{"compound": "α-cristobalite SiO2(101) with a single-silanol density of 4.9 nm⁻²", "system": "reaction O-GeMe3* + H → O-GeMe2* + CH4 (ligand's removal by a hydrogen atom; following O-H* + GeMe4 → O-GeMe3* + CH4; the grafted Ge is bonded to one O of the surface), in-plane supercell area of 1.63 nm²", "method": "transition-state theory on HSE06-D3(BJ)//r2SCAN+rVV10 with a ωB97M-V cluster correction", "remark": "not checked against measurements", "log10 of the rate of crossing the barrier in s⁻¹ (from the gas at 1 Torr, per free site, 100 °C)": -7.4, "log10 of the rate of crossing the barrier in s⁻¹ (from the gas at 1 Torr, per free site, 200 °C)": -4.8, "log10 of the rate of crossing the barrier in s⁻¹ (from the gas at 1 Torr, per free site, 300 °C)": -3.1, "log10 of the rate of crossing the barrier in s⁻¹ (from the gas at 1 Torr, per free site, 400 °C)": -1.9}
{"compound": "V_O near an interface of Hf0.5Zr0.5O2/SiO2/Si(001)", "system": "0.1 Å into the amorphous Hf0.5Zr0.5O2 from interface 2, the first interface of SiO2 with Hf0.5Zr0.5O2, at a site bonded to 1 Si + 2 Zr", "method": "HSE06", "remark": "one site in one model", "net spin moment (charge state 0) [μB]": 0.00, "shortest distance across the vacancy, Si-Zr (charge state 0) [Å]": 2.81}
{"compound": "amorphous In-Ga mixed oxide with a molar In-to-Ga ratio of 2:1", "system": "Ga atom (bonded to 5 O at 1.84 to 2.06 Å), non-defective cell, melt-quench realization 6", "method": "HSE06 on r2SCAN geometries", "remark": "such values missed their lab check; a learned potential made the glass", "quadrupole coupling C_Q of ⁷¹Ga [MHz]": 14.1}
{"compound": "α-aluminum oxide", "system": "Mg–Ga complex (MgAl–GaAl), charge +2, spin 3/2, about C1 symmetry, nucleus: O with 3 Al at 1.90 to 2.00 Å, with the most spin", "method": "HSE06", "principal ¹⁷O hyperfine value (smallest in size) [MHz]": 20.8, "principal ¹⁷O hyperfine value (middle in size) [MHz]": 23.2, "principal ¹⁷O hyperfine value (largest in size) [MHz]": -99.5, "core-polarization part of the isotropic ¹⁷O hyperfine coupling [MHz]": 35.1}
{"compound": "silicon", "system": "Mn–Au complex (Mn_i–Au_Si), lowest-energy structure taken separately for each charge", "method": "r2SCAN", "transition level above valence band (0/-1) [eV]": 0.65, "pressure coefficient of the transition level's height above the valence band (0/-1) [meV/GPa]": 3, "pressure coefficient of the transition level's depth below the conduction band (0/-1) [meV/GPa]": -21}
{"compound": "an N vacancy with added OH near the interface of Si3N4 on the polar faces of GaN", "system": "1.4 Å into the GaN from interface 1, the Ga face, (0001), of GaN against Si3N4", "method": "r2SCAN", "remark": "one site in one model; the passivant doesn't stay bonded at the defect; not checked against measurements", "binding energy (positive if bound) relative to a free OH radical (charge 0 before and after) [eV]": 5.52, "binding energy (positive if bound) relative to a free OH radical (Fermi level at the CBM of GaN) [eV]": 5.52}
{"compound": "monoclinic HfO2(001)/amorphous SiO2 stack", "system": "Hf atom (bonded to 6 O at 2.04 to 2.31 Å; 2.0 Å from the defect's centre; 3.9 Å into the monoclinic HfO2 from the interface) at an O vacancy (charge -2; 2.5 Å into the monoclinic HfO2 from the interface) in a stack", "method": "HSE06 ΔSCF", "remark": "atoms' shifts narrowly missed their lab check; one small model of the interface; the frozen core made Hf's shifts 21% too large in test molecules", "core-level Hf 4f binding-energy shift (relative to the mean line inside the monoclinic HfO2 without the defect) [eV]": -2.42}
{"compound": "Mg substituting for Rh at the Σ3 (111)[1-10] symmetric tilt grain boundary in RhAl with the CsCl structure", "system": "preferred segregation site, areal solute density 1/0.61 nm⁻²", "method": "r2SCAN", "shortest Mg-Rh distance from the solute [Å]": 2.59, "shortest Mg-Al distance from the solute [Å]": 2.68, "Voronoi volume of the Mg solute [Å³]": 15.6}
{"compound": "GaN(10-10), with one NH2 on each top Ga and one H on each top N", "system": "reaction N-GaCl2* + NH3 → N-GaCl(NH2)* + HCl (co-reactant's ligand exchange; following N-H* + GaCl3 → N-GaCl2* + HCl; the grafted Ga is bonded to one N and one NH2 of the surface), 0.99 nm² cell", "method": "transition-state theory on rev-vdW-DF2//r2SCAN+rVV10", "remark": "r2SCAN+rVV10 missed its lab check on barriers; a higher saddle may lie on the way; the products lie above the transition state", "log10 of the rate of crossing the barrier in s⁻¹ (from the gas at 1 Torr, per free site, 100 °C)": -3.5, "log10 of the rate of crossing the barrier in s⁻¹ (from the gas at 1 Torr, per free site, 200 °C)": -2.4, "log10 of the rate of crossing the barrier in s⁻¹ (from the gas at 1 Torr, per free site, 300 °C)": -1.7, "log10 of the rate of crossing the barrier in s⁻¹ (from the gas at 1 Torr, per free site, 400 °C)": -1.1, "log10 of the rate constant of crossing the barrier in s⁻¹ (from the adsorbed state, 100 °C)": 1.4, "log10 of the rate constant of crossing the barrier in s⁻¹ (from the adsorbed state, 200 °C)": 3.5}
{"compound": "amorphous In-Zn oxide (In:Zn = 1:5)", "system": "O atom (bonded to 2 In and 2 Zn; 2.85 Å from the defect) at an O vacancy holding one H (charge +1; as H on metal; the missing O was bonded to 4 Zn; nearest metals Zn at 1.9 Å, Zn at 2.0 Å, Zn at 2.0 Å, Zn at 2.6 Å and In at 3.0 Å)", "method": "LAK on r2SCAN geometries", "remark": "such values missed their lab check; a learned potential made the glass", "quadrupole coupling C_Q of ¹⁷O [MHz]": 2.28}
{"compound": "gaseous Si(NHMe)", "system": "name: (methylamido)silicon", "method": "G0W0@ωB97X-D3(BJ)//ωB97X-D3(BJ)", "remark": "not checked against measurements", "binding energy of occupied level 1 (counted from the highest, with levels of like energy grouped) [eV]": 6.9, "binding energy of occupied level 2 (counted from the highest, with levels of like energy grouped) [eV]": 10.2, "binding energy of occupied level 3 (counted from the highest, with levels of like energy grouped) [eV]": 10.3, "binding energy of occupied level 4 (counted from the highest, with levels of like energy grouped) [eV]": 11.0, "binding energy of occupied level 5 (counted from the highest, with levels of like energy grouped) [eV]": 14.0, "binding energy of occupied level 6 (counted from the highest, with levels of like energy grouped) [eV]": 15.4}
{"compound": "gas-phase ligand exchange WH2Cp2 + AlI3 → WHCp2I + AlHI2", "method": "r2SCAN-D4//ωB97X-D3(BJ)", "remark": "not checked against measurements; the saddle lies below the separated products", "activation enthalpy at 298 K (from separated reactants, singlet path) [kJ/mol]": 33.6}
{"compound": "atomistic model 3 of SiO2 on the (001) surface of silicon", "system": "Si vacancy with added H (charge -1; 3.0 Å into the Si from the interface; nearest its centre are H at 0.6 Å, Si at 1.7 Å and Si at 2.1 Å) in a stack", "method": "PBEsol on HSE06 geometries", "remark": "atoms' shifts narrowly missed their lab check; one small model of the interface; atoms move off their sites", "initial-state Si 2p binding-energy shift caused by the defect (one atom 3.6 Å from the defect's centre, the lower in value of 2 sorts there) [eV]": -0.26, "initial-state Si 2p binding-energy shift caused by the defect (one atom 3.6 Å from the defect's centre, the higher in value of 2 sorts there) [eV]": -0.20, "initial-state Si 2p binding-energy shift caused by the defect (one atom 3.7 Å from the defect's centre) [eV]": -0.41, "initial-state Si 2p binding-energy shift caused by the defect (one atom 3.8 Å from the defect's centre, the lower in value of 2 sorts there) [eV]": -0.20, "initial-state Si 2p binding-energy shift caused by the defect (one atom 3.8 Å from the defect's centre, the higher in value of 2 sorts there) [eV]": -0.03, "initial-state Si 2p binding-energy shift caused by the defect (one atom 3.9 Å from the defect's centre, the lower in value of 2 sorts there) [eV]": -0.36}
{"compound": "the transition state of the gas-phase protolysis SiBr4 + (CH3)2NNH2 → SiBr3NHN(CH3)2 + HBr", "system": "singlet path", "method": "ωB97X-D3(BJ)", "Si-Br distance (breaking bond) [Å]": 3.06, "Si-Br Mayer bond order (breaking bond)": 0.32, "H-N distance (breaking bond) [Å]": 1.07, "H-N Mayer bond order (breaking bond)": 0.76, "Si-N distance (forming bond) [Å]": 1.85, "Si-N Mayer bond order (forming bond)": 0.94}
{"compound": "β-Ga2O3 (C2/m) with I on 5.56% of the O sites (3.2×10²¹ cm⁻³)", "system": "periodic array of neutral dopants, site beside 3 Ga (1 of them tetrahedral), at the undoped r2SCAN lattice, no spin-orbit coupling", "method": "HSE06 on r2SCAN geometries", "remark": "not checked against measurements; the valence band edge is ill-defined", "calculated mean energy of the lowest impurity band in the gap (above the valence band edge) [eV]": 0.39, "calculated bottom of the lowest impurity band in the gap (above the valence band edge) [eV]": 0.06, "calculated top of the lowest impurity band in the gap (above the valence band edge) [eV]": 0.87, "filling of the lowest impurity band in the gap [%]": 100, "share on I of the lowest impurity band in the gap [%]": 42, "share on I's neighbors of the lowest impurity band in the gap [%]": 7}
{"compound": "a Si dangling bond (backed by two Si and one Ge) with added H near the interface of SiO2 on Si0.5Ge0.5(001) strained to Si", "system": "0.8 Å into the Si0.5Ge0.5 from interface 2", "method": "HSE06", "remark": "one site in one model", "net spin moment (charge state 0) [μB]": 0.00}
{"compound": "a Ga vacancy near the interface of pseudomorphic Al0.25Ga0.75N on GaN(0001)", "system": "6.1 Å into the Al0.25Ga0.75N from interface 2, the N face, (000-1), of GaN against Al0.25Ga0.75N, at a site bonded to 4 N", "method": "HSE06", "remark": "one site in one model", "net spin moment (charge state -3) [μB]": 0.00, "shortest distance across the vacancy, N-N (charge state -3) [Å]": 3.53}
{"compound": "amorphous In-Ga-Zn oxide (In:Ga:Zn = 5:1:3)", "system": "In atom (with a share of the trapped electrons; neighbours O at 2.20, 2.22, 2.23 and 2.25 Å; nearest metal In at 2.91 Å; 1.82 Å from the defect) at an O vacancy with one H 2.5 Å away (charge -1; as H on metal; the missing O was bonded to 2 In, 1 Ga and 1 Zn; the metals nearest to the vacant site are In at 1.8 Å, In at 1.9 Å, In at 2.7 Å, In at 3.3 Å and Ga at 3.6 Å)", "method": "r2SCAN ΔSCF", "remark": "not checked against measurements; a learned potential made the glass; it may ionize in a larger cell; metals trap two of the electrons, and in HSE06 such forms are almost never as stable as charge +1; without the cell's charged background, about 0.2 eV higher per unit of positive charge", "core-level In 3d binding-energy shift (relative to its element's mean in the defect-free film) [eV]": -0.28}
{"compound": "HZO", "space_group": "Pc", "system": "W–Si complex (WHf–SiHf), polar orthorhombic phase, Hf and Zr in alternate (001) planes, charge -1, spin 3/2, about C1 symmetry, nucleus: Zr with 7 O at 2.05 to 2.28 Å, 3.42 Å from the atom with the most spin", "method": "HSE06", "remark": "hardly checked against measurements for such a metal; the isotropic part lacks core polarization", "axial ⁹¹Zr hyperfine coupling b (A∥ = a + 2b) [MHz]": -0.29}
{"compound": "Ge(OGeH3)2(GeH3)-GeH3 + HF2⁻ in water, Ge-Ge bond cleavage (cluster model of native-oxide-capped germanium)", "system": "with 3 extra water molecules treated explicitly, 1 mol L⁻¹ etchant, direct pathway involving no adduct", "method": "B3LYP-D4/C-PCM", "remark": "this method missed its lab check; ωB97M-V's barriers for Ge and SiGe are far above those from measured etch rates", "Gibbs energy rise at 25 °C (between the two points that set ωB97M-V's barrier) [kJ/mol]": 140.2}
{"compound": "the reaction TiCpCl3(g) + 7/4 N2H4(g) → TiN(s) + CpH(g) + 3/4 N2(g) + 3 HCl(g) + NH3(g)", "method": "optB88-vdW//rev-vdW-DF2", "remark": "this method missed its lab check, putting depositions too far uphill", "electronic reaction energy [eV]": -0.15, "reaction free energy with each gas at 1 bar (200 °C) [eV]": -2.53, "reaction free energy with each gas at 1 bar (300 °C) [eV]": -2.92, "reaction free energy with each gas at 1 bar (400 °C) [eV]": -3.31}
{"compound": "amorphous In-Ga mixed oxide with a molar In-to-Ga ratio of 1:2", "system": "Ga atom (bonded to 4 O; 3.92 Å from the defect) at interstitial H (charge -1; as H on metal; nearest metals In at 1.7 Å, In at 2.3 Å, Ga at 3.0 Å, In at 3.1 Å and Ga at 3.1 Å)", "method": "LAK on r2SCAN geometries", "remark": "such values missed their lab check; a learned potential made the glass; usually not the lowest form at this charge; the sign means little, as η is near 1", "quadrupole coupling C_Q of ⁷¹Ga [MHz]": 18.3}
{"compound": "reaction Zn(C2H5)2(g) + 1/2 [RhCl(CO)2]2(g) → Rh(s) + Zn(C2H5)Cl(g) + 1/2 C2H4(g) + 1/2 C2H6(g) + 2 CO(g)", "method": "ωB97M(2) with measured sublimation enthalpies", "remark": "the same calculation in ωB97M-V missed its lab check", "reaction enthalpy at 298 K [eV]": 0.18}
{"compound": "the reaction SiF3CH3* → SiF2CH3* + F* on Mo/Si-terminated tetragonal MoSi2(110)", "method": "rev-vdW-DF2", "remark": "this method missed its lab check; DFT didn't follow the whole path", "activation barrier from the adsorbed reactant [eV]": 0.65, "energy of the transition state relative to the gas-phase reactant [eV]": 0.25}
{"compound": "gaseous InMe2(NH3)", "system": "name: amminedimethylindium", "method": "binary-encounter-Bethe (BEB) theory on G0W0 levels//ωB97X-D3(BJ)", "remark": "not checked against measurements", "electron-impact ionization rate coefficient (Maxwellian electrons, kT = 2 eV) [m³/s]": 1.5e-15, "electron-impact ionization rate coefficient (Maxwellian electrons, kT = 3 eV) [m³/s]": 7e-15, "electron-impact ionization rate coefficient (Maxwellian electrons, kT = 5 eV) [m³/s]": 3.1e-14, "electron-impact ionization rate coefficient (Maxwellian electrons, kT = 10 eV) [m³/s]": 1.3e-13}
{"compound": "Ni in bcc Mo (at the Σ3 (110) twist GB)", "system": "sitting substitutionally on Mo positions, solute excess counted as 2.37 solute atoms per nm²", "method": "PBEsol + Landauer transport", "remark": "the same calculation in r2SCAN missed its lab check on pure metals' clean boundaries; may not be converged", "specific resistance added to the clean boundary's [fΩ m²]": 0.079, "specific resistance [fΩ m²]": 0.820, "mean electron reflection probability [%]": 49.5, "Landauer conductance per area [×10¹⁵ S/m²]": 0.6043}
{"compound": "gas-phase reaction MoCl4(NCMe)2 + H2 → MoHCl3(NCMe)2 + HCl", "system": "NCMe: acetonitrile", "method": "transition-state theory on ωB97M-V//PBE0-D3(BJ)", "remark": "not checked against measurements; oxidative addition wasn't searched", "log10 of the rate per molecule in s⁻¹ under 100 Pa of the co-reactant (200 °C)": -10.2, "log10 of the rate per molecule in s⁻¹ under 100 Pa of the co-reactant (300 °C)": -7.7, "log10 of the rate per molecule in s⁻¹ under 100 Pa of the co-reactant (400 °C)": -5.9}
{"compound": "polar orthorhombic (Pca21) HfO2 with Ce on 12.5% of the cation sites", "system": "(001) film at 0% biaxial strain, one quasi-random Hf28Ce4O64 cell, uniform polarization reversal with the polar and spacer layers swapping roles", "method": "r2SCAN", "remark": "the same calculation in r2SCAN+rVV10 missed its lab check; real films switch at far lower fields", "intrinsic coercive field from the path's steepest slope (forward) [MV/cm]": 13.6, "intrinsic coercive field from the path's steepest slope (backward) [MV/cm]": 13.1}
{"compound": "gas-phase complex formed between InCl3 and CH3C(O)OH before protolysis releases HCl and leaves In(CH3C(O)O)Cl2", "system": "2S+1 = 1", "method": "r2SCAN-D4//ωB97X-D3(BJ)", "remark": "not checked against measurements", "enthalpy at 298 K relative to the separated reactants [kJ/mol]": -111.9}
{"compound": "lone cesium atom on a free-standing one-layer 1T-TiS2 membrane with two S vacancies, one in each face and as near each other as possible", "method": "RPBE on r2SCAN+rVV10 geometries", "remark": "not checked against measurements; the empty opening is metastable; assumes that the spin changes freely", "barrier to pass through the sheet from where it lands [eV]": 3.36}
{"compound": "GaF3(01-12) (5-fold-coordinated site)", "system": "reaction Ga(tfac)2* + F* + Htfac(g) → Ga(tfac)3* + HF(g) (tfac = trifluoroacetylacetonate) at a top Ga atom (originally bonded to 5 F), surface area of 2.01 nm² per cell", "method": "RPBE//r2SCAN+rVV10", "remark": "not checked against measurements; a state may be metastable", "reaction energy of the ligand's uptake [eV]": 1.62}
{"compound": "amorphous In-Zn oxide (In:Zn = 1:2)", "system": "Zn atom (bonded to 4 O and 1 H; to 5 O without the defect; 2.15 Å from the defect) at an O vacancy holding one H (charge +1; as H on metal; the missing O was bonded to 1 In and 3 Zn; nearest metals Zn at 1.7 Å, Zn at 2.0 Å, Zn at 2.3 Å, In at 2.8 Å and In at 3.1 Å)", "method": "r2SCAN", "remark": "such values missed their lab check; a learned potential made the glass; includes a lasting rearrangement of the glass", "quadrupole coupling C_Q of ⁶⁷Zn [MHz]": 29.5, "field-gradient asymmetry η": 0.31}